Calculated properties

Formula & Case & Functional & Remark & Surface stress along the cell's 8.81 Å edge (positive if tensile) [N/m] & Surface stress perpendicular to the cell's 8.81 Å edge (positive if tensile) [N/m] & Magnitude of the shear surface stress along the cell's 8.81 Å edge [N/m] \\
\hline
free-standing GeO2(101) thin film (rutile, P42/mnm, 6 cation layers) & cell: 2×1, cell area: 46 Å², NH3 uptake: 1 per face per cell & r2SCAN+rVV10 & not checked against measurements & 2.30 & 2.96 & 0.27 \\